| Crystal | System | Theory | Closest Ta-Rh approach [Å] | Bader charge q$_B$ of the Ta impurity [e] | Expansion normal to the boundary relative to the clean boundary [Å] |
|---|---|---|---|---|---|
| fcc Rh Σ9 (221)[1-10] symmetrical tilt grain boundary containing Ta | on Rh sites, solute coverage 1.15 atoms/nm² | DFT (r2SCAN) | 2.64 | 1.64 | 0.02 |